With GGA-PBEsol, we obtain for MgCdIn4O8 (No. 216) an enthalpy of formation of -1.71 eV/atom. Calculations on Y3Sc3FeSb2 (No. 38) with PET-OMat-S (machine-learned potential) yield an enthalpy of formation of -0.59 eV/atom.